Calculated properties

| compound | space group | system | theory | volume [Å³/atom] |
|---|---|---|---|---|
| PbHgSeTe | P3m1 | - | PET-MAD-S 1.6 (machine-learned potential) | 37.7 |
| rhombohedral Cr₂MnSiSe₆ | R3, no. 146 | biaxially strained by -1% in the (0001) plane | PBEsol | 19.1 |